Zr6N2H (Pnnm)
functional: DFT (r2SCAN)
mass density: 6.52 g/cc
decomposition energy ΔEd (compound minus competing phases): 31 meV atom⁻¹
cohesive energy: 6.12 eV/atom
total DOS at the Fermi energy: 0.54 per eV per atom

Ga2CoLa5 (Pbam)
functional: DFT (r2SCAN)
superconducting gap variation over the Fermi surface (r2SCAN): 23 %
ξ_clean: 32.3 nm
defect-free London length λL with the r2SCAN functional: 147 nm
λ⟨ω²⟩ (r2SCAN): 75 meV²
α²F-weighted log-average phonon energy from r2SCAN: 6.1 meV

LiNb2Te4 (P3m1)
functional: r2SCAN+rVV10
formation energy per atom: -0.62 eV/atom

Mn5Si3-type Zr5Si3 (P63/mcm)
functional: isotropic Eliashberg theory in r2SCAN
r2SCAN-based isotropic Migdal–Eliashberg critical temperature corrected for spin-orbit interaction where applicable: 0.0 K